{"compound": "Σ37 (743)[-111] symmetric tilt grain boundary in bcc Mo", "method": "DFT-r2SCAN", "d_min(Mo-Mo) [Å]": 2.51}